Formula	Space group	Case	Method	Remark	Result
niobium disilicide	-	(0001)-cut slab, t ≈ 9 Å, outermost Nb atoms replaced with V	r2SCAN	-	N(E) within ~0.2 eV of EF 0.639 states/eV per atom
TiAl2	-	(010)-cut slab, t ≈ 12 Å, outermost Al atoms replaced with Co	PBE	-	N(E) within ~0.2 eV of EF 0.976 states/eV per atom; spin polarisation of the electronic states near the Fermi level -10.09 %
tetragonal platinum dibismuthide	I4/mmm, no. 139	-	PBE	-	N(E) within ~0.2 eV of EF 0.434 states/eV per atom; mean magnitude of the group velocity on the Fermi surface 7.614 10⁵ m/s
tetragonal CaPd2Ge2	I4/mmm, no. 139	-	PBEsol	-	N(E) within ~0.2 eV of EF 0.512 states/eV per atom
rock-salt LaSb	Fm-3m	(001) surface, 16.4 Å film	PBE	doubtful	N(E) within ~0.2 eV of EF 0.110 states/eV per atom
NaCl-type hafnium carbide	-	(0 0 1) facet, 4.6 Å thick film	PBEsol	doubtful	N(E) within ~0.2 eV of EF 0.121 states/eV per atom
TaNi3	Pmmn	-	LDA (VWN)	-	N(E) within ~0.2 eV of EF 0.619 states/eV per atom
TaW2	Fmmm	(001) surface, 13.6 Å film	PBE	-	N(E) within ~0.2 eV of EF 0.631 states/eV per atom
orthorhombic VGeO4	Cmmm, no. 65	(0 1 0) facet, 9.7 Å thick film	PBE	-	N(E) within ~0.2 eV of EF 0.315 states/eV per atom; spin polarisation of the electronic states near the Fermi level 90.85 %; largest single-site spin moment (m_max) 1.232 Bohr magnetons
oP10-iron tetraboride	-	-	r²SCAN+rVV10	-	N(E) within ~0.2 eV of EF 0.304 states/eV per atom
orthorhombic ordered PdGe0.5Si0.5	Pmc21, no. 26	-	optB86b-vdW	doubtful	N(E) within ~0.2 eV of EF 0.253 states/eV per atom
dhcp K	P63/mmc	(10-10) surface, 8.2 Å film	r2SCAN	-	N(E) within ~0.2 eV of EF 0.874 states/eV per atom
Ru2Ir	Immm	(100) surface, 6.8 Å film	r2SCAN	-	N(E) within ~0.2 eV of EF 1.252 states/eV per atom
tetragonal TaZrN	P4/nmm, no. 129	-	PBEsol	-	N(E) within ~0.2 eV of EF 0.681 states/eV per atom
NiAgAl2	R3m	(11-20) surface, 7.1 Å film	PBE	doubtful	N(E) within ~0.2 eV of EF 0.707 states/eV per atom
monoclinic Ni3Sn2Sb2	C2/m, no. 12	(1 1 0) facet, 11.3 Å thick film	vdW-DF-cx	-	N(E) within ~0.2 eV of EF 0.361 states/eV per atom
monoclinic HfNiGeSi	P21/m, no. 11	-	LDA	-	N(E) within ~0.2 eV of EF 0.467 states/eV per atom
orthorhombic ScTiN2	Pmmn, no. 59	-	AM05	-	N(E) within ~0.2 eV of EF 0.301 states/eV per atom
tetragonal Si2CGe	P-4m2, no. 115	(1 0 0) facet, 5.2 Å thick film	PBE	-	N(E) within ~0.2 eV of EF 0.348 states/eV per atom
211 MAX phase Zr2CAl	-	-	r2SCAN	-	N(E) within ~0.2 eV of EF 0.305 states/eV per atom
tetragonal Ni2TlSe2	I4/mmm, no. 139	(1 0 0) facet, 7.6 Å thick film	PBE	-	N(E) within ~0.2 eV of EF 1.243 states/eV per atom
orthorhombic tungsten diphosphide	Cmc21, no. 36	-	AM05	-	N(E) within ~0.2 eV of EF 0.181 states/eV per atom
orthorhombic ordered Zr0.5Ti0.5Si2	Amm2, no. 38	(0 1 0) facet, 5.4 Å thick film	LDA	-	N(E) within ~0.2 eV of EF 0.780 states/eV per atom
orthorhombic ScNb2VB4	Amm2, no. 38	(0 1 0) facet, 6.6 Å thick film	r2SCAN	-	N(E) within ~0.2 eV of EF 0.615 states/eV per atom